First-principles data

At the r2SCAN molecular dynamics level, the recoil ejection of Ti from the surface of clean TiN(100) after substituting O for N at 2.8 nm⁻² (kick along the outward normal to the Ti atom, which has 3 Ti-N and 2 Ti-O bonds to the surface and lies 0.22 Å below the highest atom, 0.71 nm² cell at 0 K, one trajectory after a recoil of 8.224 eV) shows a PE gain (t = 108.16 fs) of 6.85 eV, a PE gain (t = 136.23 fs) of 7.07 eV and a PE gain (t = 167.1 fs) of 7.10 eV.